PBEsol+DMFT run on Mg2Cr2O7 (#12) finished: maximum PM-phase persistent d-shell moment = 0.786 μ_B, max. d-shell μ_inst = 1.817 μ_B, m*/m_band = 2.142
PBEsol+DMFT run on copper selenate (CuSeO4) (#15), neutral He interstitial (He_i), 36-atom supercell finished: maximum PM-phase persistent d-shell moment = 0.857 μ_B, max. d-shell μ_inst = 0.940 μ_B
PBEsol+DMFT run on Mn2FeB2 (#127), substitutional S on the B site (SB), 25% S doping finished: maximum PM-phase persistent d-shell moment = 2.243 μ_B, max. d-shell μ_inst = 2.807 μ_B
PBEsol+DMFT run on Fe6Ga2Al (#12), (100) surface plane, 3.9 Å thick film (remark: doubtful: the cells may differ in a second way, such as a distortion that only some of them made, so their differences needn't come from the stated change) finished: maximum PM-phase persistent d-shell moment = 2.774 μ_B, max. d-shell μ_inst = 2.908 μ_B
PBEsol+DMFT run on TiMnGaC (#186), neutral interstitial Ga (Ga_i), 32-atom supercell finished: maximum PM-phase persistent d-shell moment = 0.808 μ_B, max. d-shell μ_inst = 2.061 μ_B
PBEsol+DMFT run on FePt2Mn (Cmmm) finished: maximum PM-phase persistent d-shell moment = 3.900 μ_B, max. d-shell μ_inst = 4.012 μ_B
PBEsol+DMFT run on MoGeSi (#123), substitutional W on the Mo site (WMo) (next to 8 Ge and 2 Si), on 1 of 8 sublattice sites finished: maximum PM-phase persistent d-shell moment = 0.050 μ_B, max. d-shell μ_inst = 1.700 μ_B
PBEsol+DMFT run on Fe2Co3Ni2, film, in (100) orientation,, film thickness ~8 Å, plane indexed on the ordered lattice, Mn replacing the outermost Fe atoms finished: maximum PM-phase persistent d-shell moment = 3.955 μ_B, max. d-shell μ_inst = 4.035 μ_B